Calculated properties

β-Si3N4(0001) with 6.0 NH2 and 6.0 NH per nm², etch step (*N)2(*NH)SiF + HF(g) → (*N)2SiF2···*NH2 (HF adding across the Si-N back bond (to *NH); biaxially strained by -4%), 1.38 nm² cell by HSE06-D3(BJ)//r2SCAN+rVV10 with a CCSD(T) cluster correction (remark: r2SCAN+rVV10 missed its lab check on barriers; a lower path may exist) → activation barrier (from the adsorbed state) 1.98 eV
rhombohedral lanthanum aluminate (R-3c, #167), complex formed by a N-on-O substitution and an O vacancy (NO–VO), charge state -1 by r²SCAN (remark: such values missed their lab check, which had only other elements) → initial-state Al 2p binding-energy shift from the perfect crystal (one atom 1.4 Å from the defect's centre) -0.48 eV, initial-state La 3d binding-energy shift from the perfect crystal (one atom 2.2 Å from the defect's centre) -0.46 eV, initial-state La 3d binding-energy shift from the perfect crystal (one atom 2.3 Å from the defect's centre) -0.50 eV, initial-state Al 2p binding-energy shift from the perfect crystal (one atom 2.9 Å from the defect's centre) -0.42 eV, initial-state Al 2p binding-energy shift from the perfect crystal (one atom 3.1 Å from the defect's centre) -0.08 eV, initial-state La 3d binding-energy shift from the perfect crystal (one atom 3.4 Å from the defect's centre) -0.41 eV
gas-phase adduct of Nb(CH3O)5 with N2H4 preceding protonolysis to Nb(NH2NH)(CH3O)4 and CH3OH, 2S+1 = 1 by ωB97X-D3(BJ) → entropy at 298 K and 1 bar relative to the separated reactants -177.3 J/(mol K), total Hirshfeld charge on the first reactant's atoms -0.17 e
Ge (Fd-3m), ordered alloy with Mg on 1 of 16 Ge sites, neutral Ge15Mg cell of symmetry F-43m, in tension along [111], other stresses relaxed by r²SCAN → volume change (at 1% tensile strain) 0.5 %, volume change (at 2.5% tensile strain) 1.2 %, volume change (at 5% tensile strain) 2.3 %, volume change (at 7.5% tensile strain) 3.7 %, volume change (at 10% tensile strain) 5.4 %, volume change (at 12.5% tensile strain) 7.2 %
amorphous Ga-Zn oxide (Ga:Zn = 5:1), O atom (bonded to 2 Ga and 1 Zn at 1.78 to 2.11 Å), defect-free, quenched sample 4 by LAK on r2SCAN geometries (remark: such values missed their lab check; a learned potential made the glass) → quadrupole coupling C_Q of ¹⁷O -4.42 MHz
hexagonal lanthanum oxide (P-3m1, #164), complex formed by a Zr-on-La substitution and interstitial O (Zr_La–O_i), charge 0, spin 1/2, about Cs symmetry, nucleus: La with 7 O at 2.28 to 2.78 Å, 5.51 Å from the atom with the most spin by PBEsol on HSE06 geometries (remark: this charge is never the stable one) → net spin on the atom (in its Voronoi cell) 0.002 electrons
gas-phase dissociative ionization e⁻ + NbF5(SMe2) → NbF4(SMe2) + F⁺ + 2 e⁻ by ωB97M-V//ωB97X-D3(BJ) (remark: not checked against measurements) → thermochemical threshold energy at 0 K 22.72 eV
H_i near the interfaces of ZrO2 with a SiO2 interlayer on Si(001), located 1.4 Å into the amorphous ZrO2 film from interface 3, the second SiO2/ZrO2 interface, attached to 1 O at charge +1 and to 2 Zr at charge -1 by TASK (remark: one site in one model; the H stays a proton, with its electrons on the stack's own atoms; not converged with the cell's size; the same calculation in HSE06 missed its lab check) → effective correlation energy U (charge 0) -1.65 eV
polar orthorhombic HfO2 (space group 29) with cation-site Y at 6.25% and compensating O vacancies on 1.56% of the O sublattice, coherent with the (111) plane of the polar phase at 0% biaxial strain, in its own most stable orientation, one SQS supercell (Hf30Y2O63) by r2SCAN+rVV10 (remark: not checked against measurements) → shortest edge of the pseudocubic cell 5.036 Å, middle edge of the pseudocubic cell 5.079 Å, longest edge of the pseudocubic cell 5.240 Å
pre-reaction complex of the gas-phase ligand exchange Mo(CH3)Cl4 + Al(CH3)3 → Mo(CH3)2Cl3 + Al(CH3)2Cl, calculated as a doublet by PW6B95-D3(BJ)//ωB97X-D3(BJ) (remark: not checked against measurements) → enthalpy at 298 K relative to the separated reactants -40.0 kJ/mol
otherwise uncovered (110) surface of GaSb, reaction CH3* + H* → CH4(g) (recombinative desorption) at two top atoms that face each other across a trough (Ga-CH3 and Sb-H), periodic surface cell, 1.58 nm² by r2SCAN+rVV10 (remark: this method missed its lab check on barriers) → activation barrier 1.05 eV, reverse barrier (from the adsorbed products) 1.97 eV
TaN (tantalum nitride) (P-6m2, #187), decohesion between adjacent (01-12) planes, WC structure, interlayer spacing of 0.42 Å at the cleavage plane before separation, one face N-terminated and the other Ta-terminated by r²SCAN (remark: r2SCAN probably overstates the clean faces' magnetism) → traction (at a rigid opening of 1.05 Å) 46.7 GPa, traction (at a rigid opening of 1.4 Å) 24.4 GPa, traction (at a rigid opening of 1.9 Å) 10.7 GPa, traction (at a rigid opening of 2.6 Å) 4.32 GPa, traction (at a rigid opening of 3.6 Å) 1.15 GPa